Calculated properties

Crystal	Symmetry	Method	Result	experiment
CsN3·H2O	Pnma	r²SCAN	density 2.57 g cm⁻³; formation energy ΔEcp relative to the most competing phases 144 meV atom⁻¹; cohesive energy (E_coh) 3.76 eV/atom	-
Cs2 O2	Immm	r2SCAN+rVV10	density 4.86 g cm⁻³; formation energy ΔEcp relative to the most competing phases -88 meV atom⁻¹; cohesive energy (E_coh) 3.04 eV/atom	density 4.74 g/cm³ (powder, X-ray density)
SrBeAsH	P3m1	r²SCAN	density 4.38 g cm⁻³	-
PdRhO₂ delafossite	-	r2SCAN+rVV10	density 8.42 g cm⁻³; formation energy ΔEcp relative to the most competing phases -11 meV atom⁻¹; cohesive energy (E_coh) 4.75 eV/atom; electronic DOS g(EF) 0.14 per eV per atom	-
Ni1 Si1 Y1	Pnma	r²SCAN	density 5.73 g cm⁻³; formation energy ΔEcp relative to the most competing phases 9 meV atom⁻¹; cohesive energy (E_coh) 5.31 eV/atom; electronic DOS g(EF) 0.55 per eV per atom	-
N2 Se1 Zr2	P3̄m1	r²SCAN	density 6.26 g cm⁻³; formation energy ΔEcp relative to the most competing phases 13 meV atom⁻¹; cohesive energy (E_coh) 6.58 eV/atom	-
Bi1 Sb1 Sc2	P4/mmm	r2SCAN+rVV10	density 6.73 g cm⁻³; formation energy ΔEcp relative to the most competing phases 12 meV atom⁻¹; cohesive energy (E_coh) 4.43 eV/atom; electronic DOS g(EF) 0.16 per eV per atom	-
Ca2 Li1 Si2	P4/mbm	r²SCAN	density 2.01 g cm⁻³; formation energy ΔEcp relative to the most competing phases 88 meV atom⁻¹; cohesive energy (E_coh) 3.45 eV/atom; electronic DOS g(EF) 0.29 per eV per atom	-